- PtPdSi2 [P21/m]: MACE-MPA-0 (machine-learned potential) E_form -0.63 eV atom⁻¹